At the r2SCAN meta-GGA level, the 13 O atoms (those within 4 Å of the defect) at an O vacancy holding one H (charge -1; as H on metal; the missing O was bonded to 1 In and 3 Zn; nearest metals Zn at 1.7 Å, Zn at 1.9 Å, Zn at 2.6 Å, In at 3.1 Å and Ga at 3.3 Å) in amorphous InGaZnO$_{4}$ (a-InGaZnO$_{4}$) (remark: not checked against measurements; a learned potential made the glass; metals trap two of the electrons, and in HSE06 such forms are almost never as stable as charge +1; without the cell's charged background, about 0.2 eV higher per unit of positive charge) shows a mean initial-state O 1s core-level shift (CLS) in binding energy vs. the same atoms without the defect of 0.04 eV.